Computed values

near-interfacial V_O defect with one H atom added, a-HfO<sub>2</sub> on a-In<sub>3</sub>GaZn<sub>2</sub>O<sub>8</sub>, z = 0.5 Å into amorphous In<sub>3</sub>GaZn<sub>2</sub>O<sub>8</sub>, with z = 0 at interface 1 by r2SCAN (remark: one site in one model; the passivant doesn't stay bonded at the defect; not checked against measurements) => E<sub>b</sub>(H) referenced to H interstitial 6.3 Å inside a-In<sub>3</sub>GaZn<sub>2</sub>O<sub>8</sub>, bound > 0, E<sub>F</sub> = E<sub>C</sub> of a-In<sub>3</sub>GaZn<sub>2</sub>O<sub>8</sub> -0.05 eV